Interstitial Ti next to a vacancy of Ni in NiSi2 (Fm-3m) (in a hole beside the vacant site) was studied in RPBE (remark: not checked against measurements; the real crystal may never be dilute in its defects), where its formation-energy difference from Ti_Ni equals -0.29 eV, its defect formation energy relative to the lowest-energy Ti site at the Ni-rich limit where a native defect becomes spontaneous equals 1.28 eV, its defect formation energy relative to the lowest-energy Ti site at the Si-rich limit where a native defect becomes spontaneous equals 0.00 eV and its ΔE_f relative to the most stable Ti site (midpoint chemical potentials) equals 0.53 eV.
The Ti_i-Vac_Ni associate in trigonal Ni2Al3 (P-3m1, no. 164) (in a hole beside the vacant site) was studied in DFT-r2SCAN (remark: not checked against measurements), where its formation-energy difference from Ti_Ni equals -0.98 eV, its defect formation energy relative to the lowest-energy Ti site at the Ni-rich limit where a native defect becomes spontaneous equals 1.53 eV, its defect formation energy relative to the lowest-energy Ti site at the Al-rich limit where a native defect becomes spontaneous equals 0.54 eV and its ΔE_f relative to the most stable Ti site (midpoint chemical potentials) equals 1.03 eV.